Calculated properties

EtCOOH adsorbed on Si(100)-(2×1), with one H on each dimer atom, coverage 0.85 per nm², reacted: 1 of its O on 1 Si, 1 of its C on 1 Si, inserted into a surface bond, and in the surface 1 Si-Si bond opened
functional: rev-vdW-DF2//r2SCAN+rVV10
remark: not checked against measurements; other products may be lower
reactive adsorption energy from the gas (negative if exothermic): -0.58 eV